[hybrid DFT (HSE06)] monoclinic LiMgCl2Br (P2_1/m), (010) face, 7.5 Å film: ionization potential = 8.5 eV